With QSGW, we obtain for Ag2BeSnS4 (I-4, #82) a QSGW direct band gap of 2.72 eV. Calculations on K3TeCl (P21/m) with QSGW yield a QSGW direct band gap of 4.25 eV. With QSGW, we obtain for LiGeSbTe3 (P3m1, #156) a QSGW direct band gap of 1.24 eV.